According to r²SCAN+rVV10, the zinc blende-structured BN(110)/Mo(110) interface has a spacing of 1.96 Å.
At the r²SCAN with HSE06 band edges level, the LuSi/c-BN(001) interface (remark: this method failed its lab check) shows an electron barrier of 3.26 eV and a hole barrier of 2.52 eV.